DFT results

[HSE06] Tb2C2Te [C2/c, No. 15]: crystallographic density Dx = 7.72 g/cm^3, E_hull (compound itself excluded from the hull) = -30 meV/atom
[r2SCAN] perovskite YGaO3 [Pnma]: enthalpy of formation = -3.00 eV atom⁻¹